First-principles data

crystal; system; functional; remark; result
gaseous Fe(CO)(NO); name: carbonyl(nitrosyl)iron; ωB97M-V without VV10//ωB97X-D3(BJ); spin-contaminated; molecular dipole moment 3.49 D
gaseous PtI; name: platinum monoiodide; ωB97M-V without VV10//ωB97X-D3(BJ); -; molecular dipole moment 3.40 D
gaseous GeCl4(PH3); -; PBE0-D3(BJ); -; "dipole moment μ 0.68 D; E(HOMO) -7.87 eV; computed HOMO-LUMO energy gap 5.41 eV; E_ZPE 80.0 kJ/mol; standard molar entropy S°_m(298 K) 475 J/(mol K); wavenumber of the strongest IR-active mode in the harmonic approximation 455 1/cm"
gaseous PtCl3; name: platinum trichloride; ωB97M-V without VV10//ωB97X-D3(BJ); -; molecular dipole moment 1.62 D
gaseous MoBr3I; -; ωB97X-D3(BJ); -; molecular dipole moment 0.32 D
gaseous GeF4(PH3); -; PBE0-D3(BJ); -; "dipole moment μ 4.95 D; E(HOMO) -9.11 eV; computed HOMO-LUMO energy gap 7.58 eV; E_ZPE 94.7 kJ/mol; standard molar entropy S°_m(298 K) 392 J/(mol K); wavenumber of the strongest IR-active mode in the harmonic approximation 750 1/cm"
gaseous [In(iPr)3]2; -; PBE0-D3(BJ); -; "dipole moment μ 0.02 D; E(HOMO) -6.04 eV; computed HOMO-LUMO energy gap 5.00 eV; E_ZPE 1462.7 kJ/mol; standard molar entropy S°_m(298 K) 847 J/(mol K); wavenumber of the strongest IR-active mode in the harmonic approximation 3004 1/cm"
an isolated pair of neutral N and Ga atoms; lowest electronic state found, positive if the Ga end is positive; scalar-relativistic r²SCAN; -; "net electric dipole at a pair distance of 0.4 Å -0.33 D; net electric dipole at a pair distance of 0.45 Å -0.80 D; net electric dipole at a pair distance of 0.5 Å -0.96 D; net electric dipole at a pair distance of 0.6 Å -0.96 D; net electric dipole at a pair distance of 0.7 Å -0.66 D; net electric dipole at a pair distance of 0.8 Å -0.12 D"
neutral C atom interacting with a neutral Sn atom in vacuum; lowest state found, a positive value means Sn is the positive end of the dipole; scalar-relativistic r²SCAN; -; "net electric dipole at a pair distance of 0.15 Å -0.26 D; net electric dipole at a pair distance of 0.2 Å -0.01 D; net electric dipole at a pair distance of 0.25 Å 0.17 D; net electric dipole at a pair distance of 0.3 Å -0.03 D; net electric dipole at a pair distance of 0.35 Å -0.60 D; net electric dipole at a pair distance of 0.4 Å -1.44 D"
gaseous SnMe3(OSiH3); -; PBE0-D3(BJ); -; "dipole moment μ 2.94 D; E(HOMO) -7.70 eV; computed HOMO-LUMO energy gap 7.16 eV; E_ZPE 359.2 kJ/mol; standard molar entropy S°_m(298 K) 475 J/(mol K); wavenumber of the strongest IR-active mode in the harmonic approximation 1004 1/cm"
gaseous [TaCl5]2; -; PBE0-D3(BJ); -; "dipole moment μ 0.00 D; E(HOMO) -9.09 eV; computed HOMO-LUMO energy gap 5.09 eV; E_ZPE 37.4 kJ/mol; standard molar entropy S°_m(298 K) 612 J/(mol K); wavenumber of the strongest IR-active mode in the harmonic approximation 405 1/cm"
gaseous WCl5(CO); -; PBE0-D3(BJ); -; "dipole moment μ 2.03 D; E(HOMO) -7.18 eV; computed HOMO-LUMO energy gap 2.52 eV; E_ZPE 38.3 kJ/mol; standard molar entropy S°_m(298 K) 458 J/(mol K); wavenumber of the strongest IR-active mode in the harmonic approximation 2240 1/cm"